Compound & Space group & Case & Functional & δ(Ir) relative to metallic Ir [mm/s] \\
\hline
Sc4MgRhIr2 & R-3m & 193Ir Mössbauer spectrum & r2SCAN meta-GGA & 1.70 \\
Ba3ZnIr2O9 & P63/mmc & 193Ir Mössbauer spectrum & r2SCAN meta-GGA & -0.09 \\